PBEsol ΔSCF on r2SCAN+rVV10 geometries run on α-cristobalite SiO2(101) with 4.9 single silanols per nm², C atom (in C5O5W; bonded to O and W; C-O 1.14 Å, C-W 2.05 Å; one of 4 alike) of the adsorbed product of the step W(CO)6 → W(CO)5* + CO, coverage 0.61 per nm² (remark: its lab check passed, but had no case like this; the product may have lower forms) finished: C 1s core ionization energy (relative to the vacuum level of the surface with no adsorbate, calibrated using one experimental peak) = 292.34 eV
RPBE ΔSCF on r2SCAN+rVV10 geometries run on Mo(110) with one threefold-site O atom per two top-layer Mo atoms (2×1 periodicity), C atom (in C12H10Co2O6; bonded to O, C and 2 Co) of reacted dicobalt hexacarbonyl tert-butylacetylene (rearranged), adsorption density 0.55 nm⁻² (remark: its lab check passed, but had no case like this; other products may be lower) finished: C 1s core-level binding energy (CLBE, Fermi-level reference, aligned to one measured peak) = 285.29 eV
PBEsol ΔSCF on r2SCAN+rVV10 geometries run on am-Al₂O₃ with a surface OH concentration of 7.2 per nm², C atom (bonded to H and 2 C) of intact adsorbed 2,2,6,6-tetramethyl-3,5-heptanedione (enol), adsorption density 0.45 nm⁻² (remark: its lab check passed, but had no case like this; one small patch, and a learned potential made the glass; the surface is metastable, as it has a lower form) finished: C 1s core ionization energy (relative to the vacuum level of the surface with no adsorbate, calibrated using one experimental peak) = 290.08 eV
r2SCAN ΔSCF on r2SCAN+rVV10 geometries run on bare Cu(111) surface, C atom (bonded to H, N and 2 C; one of 2 alike) of intact adsorbed (di-sec-butylamino)silane, adsorption density 1.14 nm⁻² (remark: its lab check passed, but had no case like this; the hole is probably overscreened in this small cell) finished: C 1s core-level binding energy (CLBE, Fermi-level reference, aligned to one measured peak) = 285.68 eV
r2SCAN ΔSCF on r2SCAN+rVV10 geometries run on hydroxylated monoclinic ZrO2(001), with 7.5 bridging OH per nm², C atom (in C3H9Si; bonded to 3 H and Si; one of 3 alike) of reacted SiMe3Cl (split into C3H9Si (on O) and Cl (on Zr)), coverage 0.93 per nm² (remark: its lab check passed, but had no case like this; other products may be lower) finished: C 1s core ionization energy (relative to the vacuum level of the surface with no adsorbate, calibrated using one experimental peak) = 288.77 eV
PBEsol ΔSCF on r2SCAN+rVV10 geometries run on monoclinic HfO₂ (1̄11) surface after fluorination (18.3 × 10¹⁴ F atoms/cm²), C atom (bonded to 3 H, and to Hf of the surface) of intact adsorbed AlMe3, adsorption density 0.76 nm⁻² (remark: its lab check passed, but had no case like this; the surface is metastable, as it has a lower form; partly dissociated, with a bond stretched by over 18%; at best metastable, as a reacted form is lower; a bond of the surface opens) finished: C 1s core ionization energy (relative to the vacuum level of the surface with no adsorbate, calibrated using one experimental peak) = 290.11 eV
PBEsol ΔSCF on r2SCAN+rVV10 geometries run on OH-terminated anatase TiO₂(001) (4.7 terminal OH nm⁻²), C atom (in C2H3O2; bonded to 3 H and C) of the adsorbed product of the step OH* + AcOH → OAc* + H2O, adsorption density 0.78 nm⁻² (remark: the real surface's full reconstruction is left out; the product may have lower forms) finished: C 1s core ionization energy (relative to the vacuum level of the surface with no adsorbate, calibrated using one experimental peak) = 290.44 eV
PBEsol ΔSCF on r2SCAN+rVV10 geometries run on bare β-Si3N4(0001), C atom (in C8H12Pt; bonded to 3 H and Pt; C-Pt 2.05 Å) of reacted Pt(MeCp)Me3 (split into C9H15Pt (on N and Si) and H (on N)), coverage 0.67 per nm² (remark: its lab check passed, but had no case like this; the surface is metastable, as it has a lower form; other products may be lower) finished: C 1s core ionization energy (relative to the vacuum level of the surface with no adsorbate, calibrated using one experimental peak) = 289.68 eV
RPBE ΔSCF on r2SCAN+rVV10 geometries run on bare Ru(0001) surface, C atom (bonded to O and Co) of intact adsorbed Co(CO)3(NO), adsorption density 0.99 nm⁻² (remark: its lab check passed, but had no case like this; partly dissociated, with a bond stretched by over 18%) finished: C 1s core-level binding energy (CLBE, Fermi-level reference, aligned to one measured peak) = 285.67 eV
r2SCAN ΔSCF on r2SCAN+rVV10 geometries run on bare Ge(100), with buckled dimers (p(2×2)), C atom (in C8H13Pt; bonded to 3 H and Pt; one of 2 alike) of reacted Pt(MeCp)Me3 (split into C8H13Pt (on Ge) and CH3 (on Ge)), coverage 0.78 per nm² (remark: its lab check passed, but had no case like this; other products may be lower) finished: C 1s core ionization energy (relative to the vacuum level of the surface with no adsorbate, calibrated using one experimental peak) = 288.66 eV
HSE06 ΔSCF on r2SCAN+rVV10 geometries run on NH₂- and H-passivated Si(100)-2×1 (one of each per dimer, NH₂ lining one side of the row and H the other), C atom (bonded to 2 H, C and Ga; one of 3 alike) of intact adsorbed GaEt3, adsorption density 0.85 nm⁻² (remark: its lab check passed, but had no case like this) finished: C 1s core ionization energy (relative to the vacuum level of the surface with no adsorbate, calibrated using one experimental peak) = 287.46 eV